DFT results

[HSE06 hybrid DFT] an O vacancy with added 2 H near the interface of SiO2 on the polar faces of GaN, 2.5 Å into the amorphous SiO2 from interface 1, the Ga face, (0001), of GaN against SiO2 (remark: one site in one model; the defect moves or rebonds away from this site; not checked against measurements): binding energy (positive if bound) relative to 2 separate atoms of interstitial H 3.9 Å into the amorphous SiO2 (Fermi level at mid-gap of GaN) = -1.41 eV